crystal  space group  case  lab value  method  remark  result
GeSi5  Imm2  (010) surface, 5.8 Å film, hydrogen-capped  -  HSE06@PBE  -  calculated smallest direct gap 2.127 eV
Mo2Se3Te  P-3m1  Sb substituting for Te, 1 in 6  -  r2SCAN+rVV10  doubtful  net spin moment of the cell 0.375 μB; largest spin moment on one atom 0.071 μB
Mo (molybdenum)  -  -  a = 3.146 Å (powder, 309 K, X-ray diffraction)  DFT (PBE)  -  lattice constant a 3.161 Å
orthorhombic CoFe  Imma  -  CoFe (ordered CsCl type, Pm-3m): ordered moment 3.05 μB (for Fe, approximate)  DFT (PBEsol)  -  density of states within about 0.2 eV of the Fermi level 0.694 states/eV per atom; mean Fermi velocity 3.723 10⁵ m/s; spin polarisation near the Fermi level -57.26 %; largest spin moment on one atom 2.622 μB